{"compound": "clean GaN (11-20) facet", "system": "neutral P atom on N's site, A = 1.14 nm² per surface cell", "method": "HSE06-D3(BJ)//r2SCAN+rVV10", "remark": "r2SCAN+rVV10 missed its lab check", "segregation energy from the fifth atomic layer to the surface layer (negative if favourable) [eV]": -2.44, "energy change on moving the solute from the fifth to the second atomic layer (negative if favourable) [eV]": -0.35, "ΔE_seg from the 5th to the 3rd atomic layer (negative favours segregation) [eV]": -0.25, "segregation energy from the fifth atomic layer to the fourth atomic layer (negative if favourable) [eV]": -0.05}